{"compound": "NH3 adsorbed on Si(100)-(2×1), with one OH and one H on each dimer, and every OH on the same side of the row", "system": "coverage 0.85 per nm², intact", "method": "r2SCAN+rVV10", "distortion energy of the surface on adsorption [eV]": 0.16, "adsorbate contribution to the deformation energy [eV]": 0.00, "interaction energy between the distorted adsorbate and distorted surface [eV]": -0.88, "ΔEc,nl on adsorption (nonlocal dispersion term) [eV]": -0.11, "change in zero-point vibrational energy on adsorption [eV]": 0.10, "highest adsorbate harmonic frequency [cm-1]": 3582}
{"compound": "SiH4 adsorbate on a bare m-HfO2(-111) slab", "system": "intact molecule, surface coverage 0.76 nm^-2", "method": "r2SCAN+rVV10", "remark": "at best metastable, as a reacted form is lower in r2SCAN+rVV10", "distortion energy of the surface on adsorption [eV]": 0.95, "adsorbate contribution to the deformation energy [eV]": 1.62, "interaction energy between the distorted adsorbate and distorted surface [eV]": -3.37, "ΔEc,nl on adsorption (nonlocal dispersion term) [eV]": -0.26, "change in zero-point vibrational energy on adsorption [eV]": 0.12, "highest adsorbate harmonic frequency [cm-1]": 2217}
{"compound": "Sb(NMe2)3 adsorbed on bare Cu(111)", "system": "intact molecule, surface coverage 1.14 nm^-2", "method": "r2SCAN+rVV10", "distortion energy of the surface on adsorption [eV]": 0.22, "adsorbate contribution to the deformation energy [eV]": 3.01, "interaction energy between the distorted adsorbate and distorted surface [eV]": -5.21, "ΔEc,nl on adsorption (nonlocal dispersion term) [eV]": -1.02}
{"compound": "SiF4 adsorbed on hydroxylated monoclinic ZrO2(-111), with 4.5 bridging OH per nm²", "system": "coverage 0.75 per nm², intact", "method": "r2SCAN+rVV10", "remark": "a bond of the surface opens", "distortion energy of the surface on adsorption [eV]": 1.50, "adsorbate contribution to the deformation energy [eV]": 4.10, "interaction energy between the distorted adsorbate and distorted surface [eV]": -8.10, "ΔEc,nl on adsorption (nonlocal dispersion term) [eV]": -0.33, "change in zero-point vibrational energy on adsorption [eV]": 0.03, "highest adsorbate harmonic frequency [cm-1]": 855}
{"compound": "CoCp(CO)2 adsorbed on Ge(100)-(2×1), with one H on each dimer atom", "system": "intact molecule, surface coverage 0.78 nm^-2", "method": "r2SCAN+rVV10", "distortion energy of the surface on adsorption [eV]": 0.00, "adsorbate contribution to the deformation energy [eV]": 0.00, "interaction energy between the distorted adsorbate and distorted surface [eV]": -0.46, "ΔEc,nl on adsorption (nonlocal dispersion term) [eV]": -0.34}
{"compound": "atomic Cl adsorbed on α-quartz SiO2(0001) with 9.7 geminal silanols per nm²", "system": "adsorbate density 0.70 nm^-2", "method": "r2SCAN+rVV10", "distortion energy of the surface on adsorption [eV]": 0.21, "interaction energy between the distorted adsorbate and distorted surface [eV]": -0.63, "ΔEc,nl on adsorption (nonlocal dispersion term) [eV]": -0.10, "change in zero-point vibrational energy on adsorption [eV]": 0.02, "highest adsorbate harmonic frequency [cm-1]": 158}
{"compound": "SiH2(NHtBu)2 adsorbed on amorphous Al2O3 with 7.2 F per nm²", "system": "intact molecule, surface coverage 0.45 nm^-2", "method": "r2SCAN+rVV10", "remark": "one small patch, and a learned potential made the glass; the surface is metastable, as it has a lower form; a bond of the surface opens", "distortion energy of the surface on adsorption [eV]": 1.28, "adsorbate contribution to the deformation energy [eV]": 0.55, "interaction energy between the distorted adsorbate and distorted surface [eV]": -3.81, "ΔEc,nl on adsorption (nonlocal dispersion term) [eV]": -0.61}
{"compound": "ZrCp(NMe2)3 adsorbed on chlorinated rutile TiO2(110), with 2.6 terminal Cl and 2.6 bridging Cl per nm²", "system": "coverage 0.87 per nm², intact", "method": "r2SCAN+rVV10", "remark": "the gap nearly closes, so it's sensitive to the cell and method", "distortion energy of the surface on adsorption [eV]": 0.23, "adsorbate contribution to the deformation energy [eV]": 0.15, "interaction energy between the distorted adsorbate and distorted surface [eV]": -1.72, "ΔEc,nl on adsorption (nonlocal dispersion term) [eV]": -0.82}
{"compound": "OH on NH-terminated θ-TaN(0001), a complete NH layer occupying the next N sites", "system": "intact molecule, surface coverage 1.12 nm^-2", "method": "r2SCAN+rVV10", "remark": "an idealized termination; at best metastable, as a reacted form is lower in r2SCAN+rVV10; a bond of the surface opens", "distortion energy of the surface on adsorption [eV]": 3.04, "adsorbate contribution to the deformation energy [eV]": 0.01, "interaction energy between the distorted adsorbate and distorted surface [eV]": -5.14, "ΔEc,nl on adsorption (nonlocal dispersion term) [eV]": -0.01, "change in zero-point vibrational energy on adsorption [eV]": 0.13, "highest adsorbate harmonic frequency [cm-1]": 3805}
{"compound": "C2H4/Ru(0001), clean surface", "system": "intact molecule, surface coverage 0.99 nm^-2", "method": "r2SCAN+rVV10", "distortion energy of the surface on adsorption [eV]": 0.14, "adsorbate contribution to the deformation energy [eV]": 1.41, "interaction energy between the distorted adsorbate and distorted surface [eV]": -3.24, "ΔEc,nl on adsorption (nonlocal dispersion term) [eV]": -0.34, "change in zero-point vibrational energy on adsorption [eV]": -0.01, "highest adsorbate harmonic frequency [cm-1]": 3119}
{"compound": "Ru(acac)3 adsorbed on W(110), with half a layer of O in threefold hollows (2×1)", "system": "intact molecule, surface coverage 0.59 nm^-2", "method": "r2SCAN+rVV10", "remark": "partly dissociated, with a bond stretched by over 18%", "distortion energy of the surface on adsorption [eV]": 0.41, "adsorbate contribution to the deformation energy [eV]": 3.49, "interaction energy between the distorted adsorbate and distorted surface [eV]": -6.29, "ΔEc,nl on adsorption (nonlocal dispersion term) [eV]": -1.72}
{"compound": "SiCl4 adsorbed on graphite(0001)", "system": "intact molecule, surface coverage 0.77 nm^-2", "method": "r2SCAN+rVV10", "distortion energy of the surface on adsorption [eV]": 0.00, "adsorbate contribution to the deformation energy [eV]": 0.00, "interaction energy between the distorted adsorbate and distorted surface [eV]": -0.43, "ΔEc,nl on adsorption (nonlocal dispersion term) [eV]": -0.32, "change in zero-point vibrational energy on adsorption [eV]": 0.01, "highest adsorbate harmonic frequency [cm-1]": 614}